Relaxed structures from a DFT study of N on O's site near the interface of SiO2 on the polar faces of GaN

They can include metastable forms and reference structures, such as a clean host or a free molecule. Learned potentials proposed many of the starting structures, and made any amorphous part.

A periodic cell (Ga79H6N76O72Si33, net moment 1 μB), relaxed in r2SCAN:
266
Lattice="11.4786 0 0 -0.4415 11.4701 0 0.483 -0.349 25.1699" pbc="T T T"
N 2.341 8.905 0.418
N 8.493 7.259 0.501
N 4.629 11.176 0.623
N 9.412 4.243 0.714
N 6.276 4.935 0.744
N 3.248 5.791 0.736
N 0.147 6.545 0.732
N 5.441 8.06 0.701
N 1.939 0.528 0.82
N 10.751 9.629 0.827
N 7.757 10.403 0.844
N 10.347 1.243 0.915
N 7.23 1.981 0.899
N 1.042 3.532 0.862
N 4.143 2.779 0.966
Ga 4.103 9.403 1.223
Ga 8.04 5.493 1.272
Ga 1.911 7.13 1.271
Ga 10.284 7.801 1.263
Ga 7.23 8.598 1.332
Ga 1.077 10.152 1.304
Ga 6.798 0.169 1.399
Ga 3.757 0.943 1.372
Ga 9.01 2.491 1.445
Ga 11.153 4.803 1.377
Ga 5.027 6.254 1.386
Ga 0.604 1.759 1.493
Ga 5.913 3.245 1.53
Ga 2.797 4.055 1.458
Ga 9.488 10.944 1.504
N 4.123 9.383 3.229
N 3.714 0.957 3.346
N 11.178 4.794 3.338
N 8.087 5.565 3.27
N 5.016 6.322 3.328
N 1.93 7.118 3.258
N 10.28 7.845 3.259
N 7.22 8.601 3.289
N 1.058 10.14 3.279
N 6.787 0.186 3.358
N 0.621 1.744 3.419
N 8.983 2.506 3.397
N 5.904 3.258 3.447
N 2.802 4.05 3.393
N 9.448 10.91 3.43
Ga 0.156 6.597 3.919
Ga 5.443 8.116 3.941
Ga 2.382 8.883 3.945
Ga 1.946 0.444 3.976
Ga 10.323 1.24 4.024
Ga 7.225 1.966 4.027
Ga 4.122 2.747 4.017
Ga 1.031 3.542 4.009
Ga 9.404 4.309 3.976
Ga 6.343 5.067 4.001
Ga 3.246 5.851 3.974
Ga 8.535 7.33 3.957
Ga 10.78 9.61 3.96
Ga 7.664 10.377 3.99
Ga 4.579 11.141 3.975
N 1.934 0.454 5.934
N 1.032 3.539 5.946
N 9.402 4.315 5.932
N 3.261 5.859 5.927
N 0.168 6.606 5.897
N 8.531 7.352 5.929
N 5.454 8.125 5.914
N 2.388 8.895 5.91
N 10.785 9.632 5.924
N 7.66 10.391 5.949
N 4.58 11.155 5.938
N 10.322 1.241 5.97
N 7.211 1.985 5.967
N 4.122 2.766 5.966
N 6.328 5.083 5.953
Ga 2.799 4.079 6.549
Ga 11.179 4.821 6.538
Ga 9.439 10.903 6.543
Ga 6.779 0.2 6.603
Ga 3.7 0.962 6.57
Ga 0.626 1.742 6.57
Ga 8.977 2.519 6.561
Ga 5.903 3.293 6.58
Ga 8.083 5.577 6.61
Ga 5.019 6.363 6.626
Ga 1.936 7.125 6.57
Ga 10.302 7.859 6.554
Ga 7.201 8.618 6.61
Ga 4.144 9.381 6.612
Ga 1.069 10.146 6.587
N 3.703 0.976 8.521
N 0.641 1.747 8.541
N 8.966 2.515 8.496
N 5.902 3.313 8.53
N 2.785 4.108 8.48
N 11.175 4.821 8.483
N 1.95 7.149 8.524
N 10.287 7.873 8.521
N 9.45 10.912 8.491
N 6.783 0.211 8.56
N 8.068 5.569 8.576
N 5.026 6.384 8.605
N 7.191 8.628 8.585
N 4.152 9.39 8.574
N 1.082 10.159 8.569
Ga 10.302 1.246 9.065
Ga 4.102 2.811 9.057
Ga 1.041 3.578 9.113
Ga 0.186 6.604 9.083
Ga 10.778 9.66 9.127
Ga 1.971 0.469 9.186
Ga 7.203 2.014 9.171
Ga 9.417 4.284 9.153
Ga 3.252 5.862 9.221
Ga 8.51 7.349 9.187
Ga 7.695 10.413 9.184
Ga 4.57 11.169 9.219
Ga 6.296 5.076 9.282
Ga 2.42 8.895 9.286
Ga 5.438 8.156 9.367
N 4.042 2.859 10.93
N 10.323 1.254 10.987
N 0.186 6.612 11.009
N 7.185 2.023 11.134
N 1.002 3.572 11.083
N 9.416 4.24 11.076
N 10.809 9.634 11.114
N 7.77 10.431 11.119
N 3.244 5.865 11.153
N 8.524 7.329 11.185
N 4.556 11.226 11.158
N 1.976 0.498 11.298
N 6.259 5.059 11.313
N 2.462 8.945 11.267
Ga 0.583 1.774 11.448
N 5.438 8.21 11.399
Ga 10.323 7.833 11.456
Ga 6.818 0.215 11.724
Ga 3.812 1.14 11.729
Ga 5.766 3.204 11.726
Ga 11.16 4.857 11.674
Ga 9.531 10.964 11.718
Ga 8.976 2.473 11.755
Ga 2.779 4.085 11.786
Ga 8.094 5.494 11.8
Ga 1.078 10.128 11.8
Ga 1.921 7.11 11.898
Ga 7.268 8.68 11.9
Ga 4.927 6.394 12.02
Ga 4.154 9.604 12.206
O 4.899 2.024 13.14
H 2.738 3.862 13.292
O 10.739 -0.156 13.39
O 11.104 5.352 13.411
O 6.134 10.98 13.361
O 8.955 1.811 13.453
O 8.418 5.142 13.528
O 7.594 8.827 13.691
O 0.963 9.584 13.69
O 4.663 6.413 13.847
H 0.17 10.027 14.067
Si 9.802 5.266 14.344
N 3.558 10.163 14.283
Si 9.722 0.711 14.354
Si 7.034 10.155 14.431
Si 4.9 2.261 14.765
Si 2.236 9.261 14.843
O 5.999 3.468 14.897
O 2.627 7.705 14.975
O 8.25 11.09 14.961
Si 3.718 6.492 15.151
O 3.42 2.657 15.293
O 9.927 3.99 15.312
O 2.744 5.193 15.27
O 9.711 6.606 15.281
O 5.326 0.902 15.498
O 10.551 1.421 15.545
O 5.965 9.928 15.634
Si 4.568 10.768 15.61
O 0.883 3.258 15.827
Si 2.418 3.762 15.939
O 7.332 5.694 15.957
Si 10.802 2.921 16.117
Si 6.721 4.183 16.169
O 1.471 9.679 16.192
Si 8.532 6.749 16.371
O 4.567 6.669 16.567
O 8.194 8.335 16.571
O 10.45 9.747 16.732
O 7.79 3.139 16.768
O 3.935 10.627 17.137
O 5.535 4.35 17.262
Si 0.439 9.528 17.424
Si 8.978 9.504 17.393
O 2.675 3.903 17.501
O 8.046 10.807 17.604
O 10.237 2.974 17.658
O 9.042 6.275 17.837
Si 5.155 5.814 17.853
Si 8.662 2.994 18.132
O 0.549 8.079 18.167
O 0.786 10.721 18.473
O 6.515 6.309 18.647
Si 4.184 11.119 18.684
O 6.206 -0.075 18.851
Si 7.796 0.08 18.883
O 8.259 1.625 18.873
Si 2.662 4.694 18.89
O 9.374 9.077 18.914
O 3.862 1.062 19.006
O 1.353 5.644 19.039
O 3.988 5.638 18.956
Si 8.045 5.827 19.038
O 8.243 4.213 19.134
Si 0.926 7.152 19.461
O 3.712 9.971 19.767
O 2.715 3.483 19.939
Si 0.608 11.169 20.033
Si 3.102 1.931 20.17
O 2.231 7.799 20.161
O 7.927 10.832 20.232
Si 9.31 10.002 20.258
O 1.674 1.153 20.355
O 8.522 6.522 20.415
O 10.507 11.091 20.371
O 11.152 7.033 20.507
Si 2.712 9.202 20.81
O 1.376 10.107 20.973
Si 9.715 7.281 21.214
O 4.09 2.068 21.443
O 9.43 8.869 21.388
O 3.217 8.85 22.324
O 5.34 -0.006 22.36
Si 4.881 1.485 22.715
O 9.643 6.741 22.769
O 6.111 2.267 23.442
O 5.722 8.997 23.436
O 4.92 4.467 23.543
O 1.118 7.722 23.527
O 9.817 2.274 23.633
O 8.388 4.446 23.646
O 11.087 4.649 23.556
O 2.343 5.1 23.577
O 1.143 1.218 23.724
O 6.995 6.601 23.656
Si 2.341 8.738 23.713
O 7.826 -0.212 23.802
O 4.307 6.934 23.804
O 8.36 8.673 23.812
O 1.82 10.282 23.802
Ga 5.637 10.739 23.811
O 9.952 10.686 23.819
O 3.711 1.203 23.876
Ga 6.627 4.016 23.946
Ga 0.783 5.963 23.94
Si 8.556 7.083 23.92
Ga 10.886 0.929 24.11
Si 9.823 3.814 24.058
Si 3.797 5.415 24.11
Si 5.76 7.591 24.101
Si 2.382 0.36 24.226
Si 8.485 10.203 24.239
H 7.693 1.595 25.043
H 1.541 3.145 25.007
H 11.166 9.391 24.98
H 4.664 2.444 25.117

A periodic cell (Ga79H6N76O72Si33, charge +1), relaxed in r2SCAN:
266
Lattice="11.4786 0 0 -0.4415 11.4701 0 0.483 -0.349 25.1699" pbc="T T T"
N 2.342 8.907 0.433
N 8.492 7.263 0.507
N 4.631 11.179 0.635
N 9.414 4.247 0.728
N 0.148 6.548 0.748
N 5.439 8.063 0.715
N 1.939 0.529 0.834
N 6.276 4.94 0.758
N 3.247 5.794 0.752
N 10.753 9.632 0.84
N 10.348 1.246 0.927
N 7.232 1.985 0.911
N 1.044 3.536 0.876
N 7.759 10.405 0.855
N 4.143 2.784 0.982
Ga 4.103 9.408 1.231
Ga 8.041 5.497 1.276
Ga 1.913 7.135 1.281
Ga 10.284 7.804 1.268
Ga 7.231 8.601 1.336
Ga 1.079 10.154 1.313
Ga 6.801 0.172 1.403
Ga 3.759 0.946 1.377
Ga 11.154 4.807 1.386
Ga 5.027 6.257 1.396
Ga 0.606 1.762 1.501
Ga 9.012 2.495 1.451
Ga 5.915 3.25 1.539
Ga 2.798 4.06 1.47
Ga 9.489 10.947 1.511
N 4.126 9.388 3.244
N 8.091 5.571 3.282
N 5.018 6.327 3.343
N 1.933 7.123 3.275
N 10.283 7.851 3.273
N 7.223 8.605 3.3
N 1.062 10.145 3.294
N 6.791 0.192 3.368
N 3.717 0.963 3.357
N 0.624 1.751 3.432
N 8.987 2.511 3.409
N 2.805 4.056 3.41
N 11.182 4.801 3.353
N 9.452 10.915 3.442
N 5.908 3.263 3.459
Ga 0.16 6.603 3.924
Ga 5.447 8.121 3.944
Ga 1.95 0.45 3.979
Ga 10.325 1.246 4.027
Ga 7.229 1.97 4.031
Ga 4.127 2.752 4.021
Ga 1.034 3.547 4.016
Ga 9.407 4.314 3.98
Ga 6.347 5.073 4.004
Ga 3.25 5.858 3.982
Ga 8.538 7.336 3.961
Ga 2.386 8.888 3.952
Ga 10.782 9.615 3.964
Ga 7.667 10.382 3.993
Ga 4.584 11.147 3.978
N 1.939 0.463 5.946
N 9.41 4.321 5.944
N 3.267 5.868 5.947
N 0.175 6.614 5.917
N 8.537 7.36 5.943
N 5.46 8.131 5.927
N 2.394 8.901 5.929
N 10.79 9.64 5.938
N 4.586 11.162 5.948
N 10.327 1.248 5.981
N 7.217 1.991 5.976
N 4.128 2.773 5.977
N 1.036 3.547 5.961
N 6.335 5.09 5.964
N 7.665 10.397 5.959
Ga 2.806 4.082 6.548
Ga 11.184 4.828 6.541
Ga 9.442 10.912 6.544
Ga 6.787 0.206 6.605
Ga 3.706 0.97 6.57
Ga 0.629 1.75 6.57
Ga 8.982 2.525 6.563
Ga 5.91 3.299 6.58
Ga 8.09 5.583 6.61
Ga 5.029 6.37 6.628
Ga 1.943 7.133 6.575
Ga 10.306 7.868 6.555
Ga 7.206 8.626 6.614
Ga 4.154 9.389 6.612
Ga 1.073 10.157 6.585
N 3.71 0.986 8.528
N 8.973 2.522 8.505
N 5.912 3.319 8.537
N 2.794 4.113 8.49
N 11.183 4.834 8.499
N 10.295 7.882 8.538
N 9.457 10.92 8.499
N 6.792 0.216 8.569
N 0.645 1.761 8.551
N 8.079 5.575 8.583
N 5.04 6.391 8.623
N 1.961 7.159 8.562
N 7.195 8.635 8.599
N 4.165 9.4 8.585
N 1.089 10.174 8.582
Ga 10.306 1.254 9.068
Ga 4.115 2.816 9.058
Ga 1.048 3.587 9.116
Ga 0.179 6.613 9.07
Ga 10.782 9.674 9.129
Ga 1.977 0.488 9.18
Ga 7.21 2.018 9.172
Ga 9.423 4.289 9.153
Ga 3.279 5.851 9.197
Ga 8.513 7.355 9.185
Ga 7.703 10.42 9.19
Ga 4.58 11.181 9.22
Ga 6.313 5.077 9.282
Ga 2.436 8.935 9.263
Ga 5.446 8.167 9.385
N 4.05 2.88 10.935
N 10.332 1.264 10.996
N 0.206 6.639 11.04
N 7.19 2.023 11.142
N 1.013 3.586 11.093
N 9.435 4.252 11.08
N 10.819 9.648 11.12
N 7.78 10.435 11.132
N 3.257 5.869 11.178
N 8.542 7.328 11.185
N 4.553 11.239 11.153
N 1.983 0.511 11.304
N 6.275 5.06 11.314
N 2.479 8.96 11.306
Ga 0.589 1.785 11.445
N 5.448 8.214 11.422
Ga 1.964 7.165 11.542
Ga 10.318 7.861 11.465
Ga 6.82 0.214 11.722
Ga 3.817 1.152 11.72
Ga 5.777 3.206 11.738
Ga 11.168 4.854 11.696
Ga 9.535 10.976 11.727
Ga 8.981 2.482 11.754
Ga 2.784 4.071 11.804
Ga 8.108 5.498 11.805
Ga 1.08 10.155 11.807
Ga 7.286 8.676 11.905
Ga 4.975 6.395 12.03
Ga 4.28 9.677 12.339
O 4.907 2.002 13.135
H 2.747 3.879 13.31
O 6.029 10.769 13.277
O 10.705 -0.17 13.414
O 8.921 1.806 13.441
O 11.133 5.419 13.412
O 8.451 5.146 13.524
O 7.6 8.759 13.707
O 0.932 9.555 13.675
O 4.681 6.303 13.837
H 0.14 9.993 14.062
Si 9.829 5.283 14.349
N 3.539 10.13 14.3
Si 9.67 0.703 14.353
Si 6.987 10.072 14.427
O 2.581 7.621 14.677
Si 4.911 2.245 14.761
Si 2.216 9.196 14.797
O 6.012 3.451 14.864
O 8.142 11.102 14.893
Si 3.681 6.442 15.093
O 3.435 2.64 15.298
O 9.967 3.982 15.273
O 2.697 5.159 15.261
O 9.724 6.611 15.291
O 5.342 0.867 15.465
O 10.474 1.399 15.566
O 5.925 9.881 15.636
Si 4.541 10.748 15.634
O 0.882 3.172 15.814
Si 2.402 3.721 15.943
O 7.313 5.729 15.908
Si 10.786 2.897 16.117
Si 6.708 4.216 16.127
O 1.506 9.51 16.192
Si 8.518 6.766 16.354
O 4.481 6.707 16.52
O 8.197 8.358 16.54
O 7.779 3.191 16.747
O 10.476 9.727 16.712
O 3.904 10.628 17.145
O 5.488 4.396 17.179
Si 0.451 9.467 17.424
Si 8.998 9.508 17.376
O 2.636 3.885 17.502
O 10.215 2.997 17.65
O 8.084 10.829 17.57
Si 5.111 5.848 17.803
O 9.005 6.285 17.821
Si 8.636 3.021 18.12
O 0.519 8.028 18.178
O 0.826 10.673 18.447
O 6.476 6.331 18.595
Si 4.193 11.1 18.698
O 6.223 -0.121 18.809
Si 7.808 0.083 18.85
O 8.224 1.641 18.834
Si 2.649 4.684 18.89
O 3.957 5.653 18.912
O 9.373 9.071 18.895
O 3.9 1.054 19.025
Si 8.002 5.847 19.021
O 8.202 4.232 19.124
O 1.333 5.615 19.068
Si 0.905 7.123 19.485
O 3.723 9.945 19.769
O 2.751 3.48 19.939
Si 0.627 11.156 20.002
Si 3.114 1.923 20.173
O 2.208 7.789 20.17
Si 9.317 10.002 20.237
O 7.945 10.85 20.201
O 1.678 1.15 20.305
O 10.525 11.079 20.326
O 8.479 6.546 20.395
O 11.123 7.011 20.517
Si 2.711 9.189 20.814
O 1.39 10.117 20.969
Si 9.682 7.281 21.207
O 9.42 8.875 21.374
O 4.072 2.058 21.466
O 3.213 8.84 22.328
O 5.341 -0.005 22.367
Si 4.88 1.483 22.731
O 9.612 6.737 22.757
O 6.11 2.268 23.454
O 1.114 7.726 23.543
O 5.715 8.999 23.451
O 9.82 2.278 23.647
O 4.918 4.468 23.559
O 11.079 4.662 23.567
O 2.34 5.096 23.595
O 1.148 1.22 23.736
O 8.385 4.449 23.664
O 6.986 6.602 23.67
Si 2.342 8.737 23.721
O 7.827 -0.208 23.816
O 4.299 6.937 23.82
O 8.358 8.676 23.818
O 1.826 10.282 23.812
Ga 5.64 10.741 23.819
O 9.955 10.688 23.831
O 3.719 1.198 23.9
Si 8.546 7.085 23.924
Ga 6.624 4.016 23.954
Ga 0.783 5.966 23.951
Ga 10.889 0.932 24.117
Si 9.822 3.819 24.069
Si 3.793 5.416 24.124
Si 5.753 7.593 24.114
Si 2.385 0.36 24.238
Si 8.487 10.206 24.247
H 1.545 3.15 25.021
H 11.168 9.395 24.992
H 7.694 1.601 25.054
H 4.663 2.452 25.132

A periodic cell (Ga79H6N76O72Si33, charge -1), relaxed in r2SCAN:
266
Lattice="11.4786 0 0 -0.4415 11.4701 0 0.483 -0.349 25.1699" pbc="T T T"
N 2.341 8.879 0.412
N 8.489 7.234 0.495
N 4.621 11.148 0.626
N 9.405 4.216 0.705
N 6.271 4.905 0.739
N 3.242 5.761 0.728
N 0.143 6.52 0.721
N 5.436 8.03 0.698
N 1.931 0.503 0.812
N 10.744 9.601 0.82
N 7.747 10.38 0.845
N 10.338 1.217 0.91
N 7.221 1.953 0.901
N 1.033 3.502 0.854
N 4.133 2.747 0.961
Ga 4.096 9.373 1.228
Ga 8.034 5.466 1.27
Ga 1.907 7.103 1.272
Ga 10.279 7.773 1.264
Ga 7.224 8.572 1.333
Ga 1.071 10.124 1.298
Ga 6.788 0.141 1.409
Ga 3.745 0.913 1.38
Ga 9.002 2.464 1.447
Ga 11.147 4.777 1.372
Ga 5.02 6.224 1.386
Ga 0.595 1.729 1.496
Ga 5.901 3.216 1.531
Ga 2.787 4.025 1.454
Ga 9.48 10.916 1.505
N 4.11 9.348 3.227
N 3.696 0.921 3.347
N 11.165 4.758 3.327
N 8.073 5.53 3.262
N 5.002 6.286 3.324
N 1.917 7.082 3.256
N 10.268 7.809 3.252
N 7.206 8.567 3.285
N 1.045 10.105 3.268
N 6.771 0.15 3.36
N 0.606 1.705 3.417
N 8.969 2.47 3.396
N 5.884 3.222 3.444
N 2.786 4.011 3.384
N 9.435 10.874 3.426
Ga 0.141 6.558 3.924
Ga 5.429 8.081 3.944
Ga 2.366 8.85 3.949
Ga 1.929 0.403 3.988
Ga 10.309 1.202 4.034
Ga 7.206 1.931 4.029
Ga 4.1 2.71 4.027
Ga 1.015 3.504 4.01
Ga 9.391 4.276 3.976
Ga 6.329 5.031 4.002
Ga 3.232 5.808 3.976
Ga 8.521 7.295 3.956
Ga 10.769 9.574 3.961
Ga 7.652 10.342 3.997
Ga 4.561 11.106 3.984
N 1.909 0.403 5.939
N 1.008 3.491 5.938
N 9.384 4.278 5.923
N 6.309 5.04 5.946
N 3.241 5.803 5.921
N 0.147 6.556 5.894
N 8.51 7.311 5.917
N 5.433 8.085 5.91
N 2.366 8.861 5.906
N 10.77 9.588 5.913
N 7.643 10.349 5.949
N 4.556 11.115 5.939
N 10.301 1.194 5.975
N 7.183 1.944 5.96
N 4.088 2.719 5.972
Ga 6.757 0.156 6.605
Ga 3.667 0.912 6.596
Ga 0.611 1.698 6.589
Ga 8.951 2.482 6.552
Ga 5.869 3.251 6.58
Ga 2.761 4.03 6.575
Ga 11.162 4.766 6.553
Ga 8.062 5.539 6.612
Ga 4.996 6.32 6.623
Ga 1.923 7.084 6.557
Ga 10.281 7.82 6.554
Ga 7.183 8.573 6.617
Ga 4.121 9.34 6.62
Ga 1.04 10.101 6.624
Ga 9.428 10.848 6.558
N 3.655 0.914 8.541
N 0.618 1.692 8.54
N 8.929 2.48 8.473
N 5.851 3.267 8.521
N 2.724 4.045 8.507
N 11.152 4.751 8.493
N 1.945 7.103 8.486
N 10.263 7.822 8.498
N 9.443 10.84 8.498
N 6.754 0.163 8.555
N 8.037 5.531 8.569
N 4.998 6.339 8.587
N 7.175 8.578 8.583
N 4.129 9.348 8.571
N 1.043 10.102 8.601
Ga 10.276 1.2 9.031
Ga 0.173 6.564 9.034
Ga 7.168 1.975 9.148
Ga 4.051 2.75 9.072
Ga 9.38 4.246 9.146
Ga 0.986 3.488 9.206
Ga 3.224 5.808 9.211
Ga 8.509 7.308 9.216
Ga 10.754 9.567 9.217
Ga 7.678 10.367 9.178
Ga 4.539 11.122 9.233
Ga 1.916 0.413 9.27
Ga 6.26 5.032 9.269
Ga 2.395 8.84 9.297
Ga 5.416 8.111 9.361
N 10.234 1.213 10.905
N 3.975 2.789 10.942
N 0.226 6.566 10.899
N 7.132 1.995 11.094
N 9.363 4.225 11.079
N 3.234 5.793 11.124
N 7.744 10.392 11.111
N 0.903 3.457 11.22
N 8.51 7.274 11.186
N 2.445 8.854 11.246
N 10.764 9.511 11.225
N 4.532 11.174 11.18
N 1.921 0.416 11.328
N 6.203 5.005 11.283
N 5.425 8.166 11.378
Ga 11.115 4.873 11.616
Ga 6.795 0.187 11.691
Ga 0.437 1.594 11.723
Ga 8.925 2.439 11.689
Ga 5.708 3.156 11.71
Ga 10.341 7.631 11.69
Ga 9.531 10.929 11.672
Ga 3.752 1.071 11.758
Ga 2.726 4.03 11.803
Ga 8.016 5.462 11.785
Ga 1.91 7.04 11.837
Ga 7.261 8.631 11.874
Ga 4.897 6.354 12.004
Ga 1.055 10.021 11.953
Ga 4.097 9.534 12.197
O 10.619 6.011 13.082
O 10.988 0.35 13.186
O 4.878 2.041 13.153
H 2.747 3.899 13.322
H 1.69 6.739 13.313
O 8.939 1.965 13.447
O 6.304 11.241 13.42
O 8.181 5.208 13.57
O 7.568 8.882 13.654
O 1.102 9.438 13.671
O 4.699 6.484 13.836
Si 9.836 0.901 14.256
Si 9.6 5.509 14.252
N 3.666 10.182 14.27
Si 7.167 10.276 14.373
O 8.56 11.067 14.748
Si 4.912 2.3 14.77
Si 2.257 9.314 14.795
O 5.967 3.549 14.904
O 10.15 4.194 14.992
O 2.759 7.804 15.139
Si 3.801 6.58 15.176
O 3.447 2.694 15.332
O 2.853 5.259 15.299
O 9.584 6.746 15.292
O 5.355 0.965 15.527
O 10.541 1.617 15.517
O 6.141 10.092 15.623
Si 4.673 10.81 15.583
O 0.949 3.381 15.752
Si 2.483 3.84 15.943
Si 10.854 3.136 15.981
O 7.271 5.81 16.007
Si 6.704 4.272 16.154
O 1.576 9.782 16.203
Si 8.452 6.878 16.418
O 4.679 6.709 16.585
O 8.161 8.461 16.626
O 7.868 3.284 16.667
O 10.509 9.777 16.731
O 4.075 10.64 17.135
O 5.582 4.377 17.323
Si 0.518 9.582 17.383
Si 9.042 9.596 17.392
O 10.282 3.277 17.513
O 2.66 3.961 17.521
O 8.153 10.937 17.558
O 9.033 6.389 17.85
Si 5.196 5.859 17.883
Si 8.731 3.143 18.038
O 0.599 8.126 18.145
O 0.823 10.756 18.477
O 6.529 6.371 18.708
Si 4.29 11.167 18.667
O 6.304 0.058 18.837
Si 7.897 0.211 18.83
O 8.392 1.748 18.762
Si 2.689 4.753 18.907
O 9.403 9.169 18.923
O 3.921 1.09 18.995
O 4.006 5.704 18.962
O 8.277 4.294 19.101
O 1.382 5.701 19.098
Si 8.066 5.906 19.058
Si 0.967 7.232 19.457
O 3.841 10.017 19.771
O 2.802 3.537 19.949
Si 1.119 -0.243 20.022
Si 3.156 1.971 20.147
O 2.274 7.891 20.141
O 8.019 10.987 20.198
O 1.705 1.236 20.305
Si 9.359 10.087 20.266
O 8.562 6.576 20.437
O 10.592 11.125 20.422
O 11.186 7.145 20.511
Si 2.804 9.272 20.801
O 1.508 10.228 20.977
Si 9.746 7.358 21.224
O 4.126 2.067 21.44
O 9.418 8.94 21.395
O 3.256 8.865 22.324
O 5.343 -0.026 22.367
Si 4.887 1.466 22.718
O 9.674 6.78 22.77
O 5.726 8.975 23.441
O 6.113 2.244 23.457
O 4.925 4.45 23.532
O 11.079 4.639 23.547
O 1.15 7.693 23.497
O 9.819 2.257 23.619
O 8.389 4.433 23.632
O 2.344 5.07 23.569
O 7.001 6.583 23.646
O 1.136 1.191 23.714
Si 2.36 8.72 23.699
O 7.818 -0.229 23.803
O 4.307 6.911 23.796
O 8.345 8.658 23.816
O 1.813 10.254 23.802
Ga 5.63 10.715 23.823
O 9.942 10.667 23.82
O 3.701 1.183 23.863
Ga 6.628 3.996 23.949
Ga 0.787 5.944 23.932
Si 8.561 7.071 23.916
Ga 10.879 0.909 24.108
Si 9.82 3.796 24.051
Si 3.796 5.39 24.105
Si 5.762 7.566 24.1
Si 2.376 0.335 24.218
Si 8.475 10.187 24.243
H 7.681 1.563 25.045
H 1.532 3.11 25
H 11.157 9.365 24.973
H 4.656 2.409 25.113
